{"compound": "triclinic C28H34CoN4O12", "space_group": "P-1", "method": "r2SCAN+rVV10 shifted to the HSE06 gap", "refractive index at long wavelengths": 1.68, "electronic permittivity": 2.84, "refractive index at 589 nm": 1.71, "birefringence at long wavelengths": 0.243, "birefringence at 589 nm": 0.269, "Abbe number": 31}
{"compound": "tetragonal Cs-Ga compound CsGa3", "space_group": "I-4m2", "method": "r2SCAN shifted to the HSE06 gap", "refractive index at long wavelengths": 5.10, "electronic permittivity": 26.0, "refractive index at 589 nm": 4.43, "birefringence at long wavelengths": 0.709, "birefringence at 589 nm": 1.609, "onset of direct absorption at 1 per μm [eV]": 0.73}
{"compound": "monoclinic YAsO4 (yttrium arsenate)", "space_group": "P21/c", "method": "r2SCAN shifted to the HSE06 gap", "refractive index at long wavelengths": 1.84, "electronic permittivity": 3.40, "refractive index at 589 nm": 1.87, "birefringence at long wavelengths": 0.063, "birefringence at 589 nm": 0.067, "Abbe number": 54}
{"compound": "hexagonal tungsten molybdenum selenide (WMoSe4)", "space_group": "P-6m2", "method": "r2SCAN+rVV10 shifted to the HSE06 gap", "refractive index at long wavelengths": 3.53, "electronic permittivity": 12.4, "refractive index at 589 nm": 4.28, "birefringence at long wavelengths": 0.711, "birefringence at 589 nm": 1.361, "onset of direct absorption at 1 per μm [eV]": 1.88}